Computed values

We ran PBEsol+DMFT on Sr2CuO2BrI (I4mm) and found that its largest persistent d-electron local moment in the paramagnet is 0.822 Bohr magnetons and its largest equal-time local magnetic moment of any d shell is 0.927 Bohr magnetons. We ran PBEsol+DMFT on the (112̄0) face of SrCuO₆I (P312) (10.3 Å thin film) and found that its largest persistent d-electron local moment in the paramagnet is 0.957 Bohr magnetons and its largest equal-time local magnetic moment of any d shell is 0.987 Bohr magnetons. We ran PBEsol+DMFT on ZrTiSe₆ (P1̄) and found that its largest persistent d-electron local moment in the paramagnet is 0.009 Bohr magnetons and its largest equal-time local magnetic moment of any d shell is 1.506 Bohr magnetons. We ran PBEsol+DMFT on a substitutional Mn impurity at the Pt site in NiAs-type PtSn (P6₃/mmc) (x_Mn = 12.5%) and found that its largest persistent d-electron local moment in the paramagnet is 3.343 Bohr magnetons and its largest equal-time local magnetic moment of any d shell is 3.523 Bohr magnetons. We ran PBEsol+DMFT on a neutral Ni vacancy defect in RhCoNiAl (I4̄m2) (cell size N_atoms = 32) and found that its largest persistent d-electron local moment in the paramagnet is 1.154 Bohr magnetons and its largest equal-time local magnetic moment of any d shell is 1.683 Bohr magnetons. We ran PBEsol+DMFT on Ba3ZrCr2O9 (P-3m1) and found that its largest persistent d-electron local moment in the paramagnet is 1.917 Bohr magnetons and its largest equal-time local magnetic moment of any d shell is 2.368 Bohr magnetons. When Ta₂NbCo₉ (R3̄m) is calculated with PBEsol+DMFT, the largest persistent d-electron local moment in the paramagnet is 0.240 Bohr magnetons, the largest equal-time local magnetic moment of any d shell is 1.728 Bohr magnetons and the quasi-particle mass in units of the bare band mass is 1.499. When Ni substituting for Zn (site 2 of 2) in MgZn3O4 (C2/m) (16.7% Ni) is calculated with PBEsol+DMFT, the largest persistent d-electron local moment in the paramagnet is 1.910 Bohr magnetons and the largest equal-time local magnetic moment of any d shell is 1.935 Bohr magnetons.